We ran PBE (216 sites) on NV⁻ in 3C-SiC (cap: Ge) at strain ε = (+1.6, +0.4, 0)% and found that its D value is 865.9 MHz and its rhombic fine-structure parameter E is 35.9 MHz.